## orthorhombic calcium magnesium silicide (Pnma)
r2SCAN meta-GGA results
pressure dependence ∂νi/∂P of the highest-frequency vibration: 6.0 cm-1/GPa
γi of the highest-frequency mode: 1.07
γ_min for phonon modes with ω ≥ 50 cm-1: 0.7
bulk modulus B: 53 GPa